Simulation summary

When WHf3O8 (space group P2/m) is calculated with PET-OMat-S (machine-learned potential), the lowest zone-center optical phonon frequency (negative if imaginary) is -390.8 cm-1.
We ran GGA-PBE on Al2NP (space group No. 156) (under uniaxial strain of -2.4% in the [1-100] direction) (remark: doubtful: the k-mesh, or the interpolation on it, may be too coarse) and found that its lowest zone-center optical phonon frequency (negative if imaginary) is 147.9 cm-1.
We ran PET-OMat-S (machine-learned potential) on Mo2Cr2CN3 (space group No. 156) and found that its lowest zone-center optical phonon frequency (negative if imaginary) is 124.9 cm-1.
We ran EAM (force field) on CuAl5 (space group No. 164) and found that its lowest zone-center optical phonon frequency (negative if imaginary) is 25.88 cm-1.
We ran GGA-PBE on W2Mo (space group P-3m1) and found that its lowest zone-center optical phonon frequency (negative if imaginary) is 155.9 cm-1.
We ran PET-OMat-S (machine-learned potential) on Ta2NbGe3 (space group No. 164) and found that its lowest zone-center optical phonon frequency (negative if imaginary) is 74.37 cm-1.
We ran MACE-MPA-0 (machine-learned potential) on Mg5S3Se2 (space group R3m) and found that its lowest zone-center optical phonon frequency (negative if imaginary) is 37.26 cm-1.
We ran r²SCAN on SnSiGe2 (space group No. 122) (under uniaxial strain of +2% in the [001] direction) and found that its lowest zone-center optical phonon frequency (negative if imaginary) is 72.80 cm-1.
When KYOS (space group Pmm2) is calculated with GGA-PBEsol, the lowest zone-center optical phonon frequency (negative if imaginary) is 58.54 cm-1, the average ε_∞ is 3.543 and the mean long-wavelength refractive index is 1.882.
When Mg4SnSiO8 (space group C2/m) is calculated with GGA-PBE, the lowest zone-center optical phonon frequency (negative if imaginary) is 145.2 cm-1, the average ε_∞ is 3.311 and the mean long-wavelength refractive index is 1.819.
When TiSiO4 (space group No. 82) is calculated with PBE+U, the lowest zone-center optical phonon frequency (negative if imaginary) is 83.39 cm-1.
We ran PET-OMat-S (machine-learned potential) on MgZnSeTe (space group Pmm2) (+0.5% biaxial strain in the (001) plane) and found that its lowest zone-center optical phonon frequency (negative if imaginary) is 57.69 cm-1.